* spinel FeV₂O₄: rVV10 magnetic moment 0.00 μB/atom [experimental value: saturation moment per atom = 0.279 μB (spinel)]
* orthorhombic Mn₂SiO₄ (space group Pnma): rVV10 (remark: in its own antiferromagnetic order) magnetic moment 0.00 μB/atom
* rhombohedral Bi₂MnTe₄ (space group R3̄m): revPBE+D3 (remark: D3 may have made this false; in its own antiferromagnetic order) magnetic moment 0.00 μB/atom
* Pt2B (space group P63/mmc): LAK magnetic moment 0.00 μB/atom
* CuCrO2 (space group R-3m): PBE+U (remark: in its own antiferromagnetic order) magnetic moment 0.00 μB/atom
* KYbSiS4 (space group P21): r²SCAN+D4 (remark: in its own antiferromagnetic order) magnetic moment 0.00 μB/atom
* orthorhombic Rh₂Si (space group Pnma): SCAN magnetic moment 0.00 μB/atom
* tetragonal Sc₂Co (space group I4/mcm): r²SCAN+rVV10 (remark: in its own antiferromagnetic order) magnetic moment 0.00 μB/atom
* Heusler Rh₂MnSn: r²SCAN+D3 magnetic moment 1.25 μB/atom [experimental value: saturation moment per atom = 0.775 μB (L2_1)]
* Cs2KMnF6 (space group Fm-3m): RPBE magnetic moment 0.40 μB/atom
* trigonal TlAgSe₂ (space group P3̄1m): PBE+D3 magnetic moment 0.00 μB/atom
* skutterudite CeRu₄P₁₂: HSE06 (remark: in its own antiferromagnetic order) magnetic moment 0.00 μB/atom
* 2-MnP₄: BEEF-vdW magnetic moment 0.00 μB/atom
* tetragonal YNi₂B₂C (space group I4/mmm): r²SCAN+D3 magnetic moment 0.00 μB/atom
* ilmenite FeTiO3 (space group R-3): HSE06 magnetic moment 0.80 μB/atom
* gamma-TiAl (space group P4/mmm): rev-vdW-DF2 magnetic moment 0.00 μB/atom